Calculated properties

Compound	Symmetry	Case	Method	Remark	Result
gas-phase proton-transfer reaction GeCl₂I₂ + HI → GeClI₃ + HCl	-	-	transition-state theory with Eckart tunneling on PW6B95-D3(BJ)//ωB97X-D3(BJ)	the same calculation in ωB97M-V missed its lab check on rates	log10 rate constant (cm3 molecule-1 s-1, 100 °C, high-P limit) -31.3; log10 rate constant (cm3 molecule-1 s-1, 200 °C, high-P limit) -27.6; log10 rate constant (cm3 molecule-1 s-1, 300 °C, high-P limit) -25.1; log10 rate constant (cm3 molecule-1 s-1, 400 °C, high-P limit) -23.4
a-InGaZnO (In:Ga:Zn = 4:1:1)	-	O atom (bonded to 4 In; 2.90 Å from the defect) at an O vacancy holding one H (charge -1; as H on metal; the missing O was bonded to 4 In; nearest metals In at 1.6 Å, In at 2.0 Å, In at 2.3 Å, In at 2.7 Å and In at 3.8 Å)	r2SCAN	not checked against measurements; a learned potential made the glass; it may ionize in a larger cell; metals trap two of the electrons, and in HSE06 such forms are almost never as stable as charge +1; without the cell's charged background, about 0.2 eV higher per unit of positive charge; with the core hole its sign may differ	O 1s binding energy shift without final-state effects, relative to the O average in the defect-free film 0.19 eV; initial-state chemical shift of the O 1s XPS binding energy from the same atom's defect-free value 0.13 eV
bare Ti(0001)	-	N atom (in C4H10NSi; bonded to 2 C and Si) of reacted SiMe2(NMe2)2 (split into C4H10NSi (on Ti), 2 × H (on Ti) and C2H6N (on Ti)), coverage 0.84 per nm²	r2SCAN ΔSCF on r2SCAN+rVV10 geometries	its lab check passed, but had no case like this; other products may be lower; the hole is probably overscreened in this small cell	EB(N 1s) (EF = 0, calibrated to one experimental line) 398.87 eV
amorphous GaZnO_x (Ga/Zn = 1/5)	-	O atom (bonded to 4 Zn at 1.91 to 2.08 Å), defect-free quenched configuration #6	r2SCAN with semicore states	such values missed their lab check; a learned potential made the glass; the sign means little, as η is near 1	¹⁷O quadrupole coupling C_Q (eQV_zz/h) 2.35 MHz
TaN (tantalum mononitride)	P-6m2	vacancy-mediated migration of rhodium, at a Ta lattice site with a paired Ta vacancy, rich limits bounded by the pure elements or by spontaneously forming vacancies, no competing compounds included	r2SCAN	this method missed its lab check; diffusion in real samples may be far faster	Ta-rich activation energy for diffusion via equilibrium vacancies 6.13 eV; N-rich activation energy for diffusion via equilibrium vacancies 3.48 eV
low-cristobalite SiO₂(101) covered with NH₂ at an areal density of 4.9 nm⁻²	-	surface N atom (bonded to H and Si, and to Sn of the adsorbate; donating an H bond to N; level with the adsorbate-free surface's top heavy atom) beside the adsorbed product of the step N-H* + Sn(NMe2)4 → N-Sn(NMe2)3* + HNMe2, areal coverage of 0.61 per square nanometer	r2SCAN ΔSCF on r2SCAN+rVV10 geometries	its lab check passed, but had no case like this; one of several forms of this termination; the surface is metastable, as it has a lower form; the product may have lower forms	binding energy Eb of the nitrogen 1s level with respect to the vacuum level of the surface without adsorbates (calibrated to one measured line) 401.79 eV
aqueous etch step in which water breaks the Si-O bond of the Al-silicate cluster Si(OH)₃-OAl(OH)₂(H₂O) with the aid of H₃PO₄	-	microsolvated by 3 extra waters, 1 mol/L etchant, associative route	r2SCAN-D4/SMD//B3LYP-D4	this method missed its lab check; includes the metal's uptake of water; the metal may hold too few waters; forms with a further bridge, which can be much lower, were left out	Gibbs free energy change from the separated reactants to the product complex at 25 °C -22.0 kJ mol⁻¹
thermal-mode ALD W on W(110) (precursor: WOF₄, co-reactant: Al(CH₃)₃)	-	doses: 10 Pa for 2 s then 100 Pa for 10 s, with 5 s purges	a mean-field microkinetic model on r2SCAN+rVV10//rev-vdW-DF2 (worse than guessing on published processes)	this model missed its lab check; saturation is unsure, as dense layers rebuild the surface; no growth of W, with solid C favoured; that may be false, as this functional puts deposition too far uphill; the outcome rests on a by-product's vapour pressure, which is very unsure	net W deposition per ALD cycle at 200 °C 0.00 atoms/nm²
amorphous In-Ga-Zn oxide (In:Ga:Zn = 2:1:3)	-	O atom (bonded to 2 In and 2 Zn; 3.33 Å from the defect) at an O vacancy holding one H (charge -1; as H on metal; the missing O was bonded to 2 In and 2 Zn; nearest metals Zn at 1.8 Å, Zn at 1.9 Å, In at 2.4 Å, In at 3.1 Å and Zn at 3.5 Å)	r2SCAN	not checked against measurements; a learned potential made the glass; the structure isn't a minimum in HSE06; it may ionize in a larger cell; metals trap two of the electrons, and in HSE06 such forms are almost never as stable as charge +1; without the cell's charged background, about 0.2 eV higher per unit of positive charge; with the core hole its sign may differ	O 1s binding energy shift without final-state effects, relative to the O average in the defect-free film -0.16 eV; initial-state chemical shift of the O 1s XPS binding energy from the same atom's defect-free value -0.16 eV
bare (010) surface of β-Ga₂O₃	-	etch step *Ga + *OH + HBr(g) → *Ga-Br + H2O(g) (HBr turning OH into H2O; once the site has reacted with 1 HBr), simulation box with 1.37 nm² in-plane area	HSE06-D3(BJ)//r2SCAN+rVV10	the surface is metastable, as it has a lower form	theoretical energy gap Eg of the thin slab with its surface states prior to the reaction 3.03 eV; E_HOMO − E_vac of the slab before reaction -7.35 eV; vacuum-aligned LUMO level of the starting slab -4.32 eV; theoretical energy gap Eg of the thin slab with its surface states at the transition state 3.05 eV; theoretical HOMO–LUMO gap of the thin slab after the step (including surface states, any gaseous product removed) 3.00 eV; E_HOMO of the reacted slab (E_vac = 0, any gas product removed) -7.47 eV
a-InGaZnO (In:Ga:Zn = 1:1:2)	-	In atom (neighbours O at 2.07, 2.11, 2.19 and 2.26 Å; H at 1.80 and 2.44 Å; nearest metal Zn at 3.07 Å; 1.8 Å from the defect) at an O vacancy holding two H (charge 0; as two H on metals; the missing O was bonded to 1 In, 1 Ga and 2 Zn; nearest metals In at 2.1 Å, Zn at 2.1 Å, Zn at 2.1 Å, Ga at 2.5 Å and Zn at 3.4 Å)	LAK on r2SCAN geometries	such values missed their lab check, which had only other elements; a learned potential made the glass	¹¹⁵In nuclear quadrupole coupling constant (C_Q) -243 MHz; EFG asymmetry parameter η 0.25
amorphous In-Ga-Zn oxide (In:Ga:Zn = 2:1:1)	-	O atom (bonded to 2 In and 2 Zn at 1.99 to 2.23 Å), defect-free, quenched sample 8	r2SCAN with semicore states	such values missed their lab check; a learned potential made the glass; the sign means little, as η is near 1	¹⁷O quadrupole coupling C_Q (eQV_zz/h) -1.65 MHz